Simulation summary

formula & space group & theory & average distance d_avg from Zn to the 4 nearest atoms [Å] \\
\hline
Ba3Zn2Sb4 (barium zinc antimonide) & C2/m & r²SCAN & 2.796 \\